We ran r2SCAN+rVV10 on a top Hf atom (originally bonded to already come out onto the surface, 6.3 Å from its site, and has 6 F) carrying 1 NH2 (the surface has 1 F fewer) on fluorinated monoclinic HfO2(-111), with 18.3 F per nm² (in a rebuilt form of the surface, 1.31 nm² cell) (remark: the surface has many rebuilt forms, and lower ones may exist; the surface is metastable, as it has a lower form) and found that its Bader charge of the Hf atom is 2.82 e, its total Bader charge of the ligands is -0.57 e, its outward displacement of the Hf atom is 0.02 Å, its length of the Hf atom's shortest bond to the surface is 2.18 Å and its number of the Hf atom's remaining bonds to the surface is 2.